Computed values

Q: What does r2SCAN+rVV10 give for La(iPrCp)3 adsorbed on α-cristobalite SiO2(101) with 4.9 single silanols per nm² (coverage 0.61 × 10¹⁴ cm⁻², molecular state)?
A: The largest La-C bond length change, adsorbed minus free molecule is 0.074 angstrom and the largest Δr(C–C) upon adsorption is 0.013 angstrom.

Q: What does ωB97M-V//ωB97X-D3(BJ) (ωB97X-V for some structures) give for the gas-phase oxidative addition Ru(C6H6) + HF → RuH(C6H6)F (remark: this method missed its lab check on activation energies)?
A: The enthalpy of activation at 298 K (triplet pathway, from separated reactants) is 34.7 kJ/mol.

Task: estimate the RPBE//rev-vdW-DF2 result for the decomposition of SiCl4* to SiCl3* + Cl* over silicon-terminated Mo3Si(110) with preadsorbed nitrogen (11.8 atoms/nm²) (1.35 nm² surface supercell) (remark: not checked against measurements; the surface itself rearranges; the layer rearranges into a lower form than its reference; the layer rearranges into a higher form than its reference, and a lower one may exist; the layer has a lower arrangement that the search missed; may include a further rebuilding of the surface).
Answer: energy change of the surface reaction, each species adsorbed on its own -1.51 eV

Q: What does DD-r2SCAN give for a substitutional titanium impurity at the hafnium site (Ti_Hf) in HfSiO4 (I4_1/amd) (total spin moment of 1 μB in the -1 charge state and 2 μB in the -2 charge state) (remark: such values missed their lab check)?
A: The photoluminescence linewidth at 0 K for recombination of a valence-band hole with the defect in charge state -2 is 0.58 eV.